First-principles data

With LAK on r²SCAN geometries, we obtain for an O vacancy with one H 2.3 Å away (charge 0; as H on metal; the missing O was bonded to 2 In and 1 Ga; the metals nearest to the vacant site are Ga at 1.7 Å, In at 1.8 Å, In at 2.5 Å, Ga at 2.9 Å and Zn at 3.1 Å) in amorphous In-Ga-Zn-O (In:Ga:Zn = 2:3:1) (remark: not checked against measurements; a learned potential made the glass; this form is never the stable one in HSE06) an rms EPR linewidth ΔB$_{rms}$ (whole pattern, In, Ga and H hyperfine structure) of 137.0 mT, a second-moment width √M$_2$ of the full In, Ga and H ESR hyperfine envelope omitting the nucleus with the largest share of M$_2$ of 48.0 mT and a normalized participation ratio of the spin density (~170-atom cell) of 0.059.
With LAK on r²SCAN geometries, we obtain for an O vacancy holding one H (charge 0; with one electron trapped on metals) in amorphous In-Ga oxide (In:Ga = 3:1) (remark: not checked against measurements; a learned potential made the glass; such forms are almost never the stable ones; some sites may ionize in a larger cell) a SD of the complete ESR hyperfine pattern from In, Ga and H (6-site average) of 337.9 mT, a minimum standard deviation of the full EPR spectrum due to In, Ga and H hyperfine coupling among 6 sites of 64.5 mT, a maximum standard deviation of the full EPR spectrum due to In, Ga and H hyperfine coupling among 6 sites of 721.4 mT and a site-to-site variability (1σ) of the overall EPR envelope width, taken as a standard deviation, from In, Ga and H hyperfine structure (6 sites) of 243.8 mT.
With r2SCAN, we obtain for an O vacancy (charge +1; the missing O was bonded to 2 In and 1 Zn; nearest metals In at 2.1 Å, Zn at 2.4 Å, Zn at 2.8 Å, Zn at 3.7 Å and Ga at 4.0 Å) in low-density a-InGaZnO$_4$ (ρ = 4.75 g/cm³) (remark: not checked against measurements; a learned potential made the glass; this form is never the stable one in HSE06) an rms EPR linewidth ΔB$_{rms}$ (whole pattern, In, Ga and H hyperfine structure) of 712.4 mT, a second-moment width √M$_2$ of the full In, Ga and H ESR hyperfine envelope omitting the nucleus with the largest share of M$_2$ of 5.4 mT and a normalized participation ratio of the spin density (~170-atom cell) of 0.019.
Calculations on an O vacancy holding one H (charge 0; as H on metal; the missing O was bonded to 1 Ga and 3 Zn; nearest metals Zn at 1.8 Å, Ga at 1.9 Å, Zn at 1.9 Å, Zn at 2.0 Å and Zn at 3.7 Å) in amorphous gallium zinc oxide with an atomic Ga:Zn ratio of 1:1 with r2SCAN (remark: not checked against measurements; a learned potential made the glass; it may ionize in a larger cell; this form is never the stable one in HSE06) yield an rms EPR linewidth ΔB$_{rms}$ (whole pattern, In, Ga and H hyperfine structure) of 4.7 mT, a second-moment width √M$_2$ of the full In, Ga and H ESR hyperfine envelope omitting the nucleus with the largest share of M$_2$ of 3.2 mT and a normalized participation ratio of the spin density (~160-atom cell) of 0.046.
With LAK on r²SCAN geometries, we obtain for an O vacancy holding one H (charge 0; as H on metal; the missing O was bonded to 1 In and 3 Zn; nearest metals Zn at 2.0 Å, Zn at 2.0 Å, In at 2.2 Å, Zn at 2.8 Å and In at 3.0 Å) in amorphous In-Ga-Zn-O (In:Ga:Zn = 3:1:1) (remark: not checked against measurements; a learned potential made the glass; it may ionize in a larger cell; this form is never the stable one in HSE06) an rms EPR linewidth ΔB$_{rms}$ (whole pattern, In, Ga and H hyperfine structure) of 320.6 mT, a second-moment width √M$_2$ of the full In, Ga and H ESR hyperfine envelope omitting the nucleus with the largest share of M$_2$ of 218.7 mT and a normalized participation ratio of the spin density (~170-atom cell) of 0.057.